First-principles data

When ZnCd$_{2}$Mg$_{2}$Te$_{5}$ (R3m, #160) is calculated with GGA-PBEsol, the compression modulus is 40 GPa.

We ran PET-OMAD-S (machine-learned potential) on NbLuGe$_{4}$ (Amm2, #38) and found that its G$_{VRH}$ is 60.67 GPa, its Young's modulus E in the Hill approximation is 152.0 GPa, its ν$_{VRH}$ is 0.253, its longitudinal sound velocity v$_{l}$ (polycrystalline) is 4.581 km/s, its transverse elastic wave velocity in the polycrystal is 2.635 km/s and its θ$_{D}$ from the mean sound velocity is 334.4 K.